First-principles data

According to r2SCAN, TbCuAl (P-62m) has a formation energy per atom of -0.5 eV/atom.